InGaZnO$_4$ (amorphous), In atom (neighbours O at 2.07, 2.14, 2.20, 2.24, 2.40 and 2.51 Å; H at 2.13 Å; nearest metal In at 3.21 Å; 2.13 Å from the defect) at interstitial H (charge 0; as H on metal; nearest metals Zn at 1.7 Å, In at 2.1 Å, In at 2.7 Å, In at 3.1 Å and Ga at 3.3 Å) by r2SCAN (remark: a learned potential made the glass; the structure isn't a minimum in HSE06; this form is never the stable one in HSE06) → atomic s spin population ρ$_s$ in the PAW sphere -0.006 electrons, atomic p spin population (PAW sphere) 0.003 electrons, d-orbital spin population in the atom's PAW sphere 0.010 electrons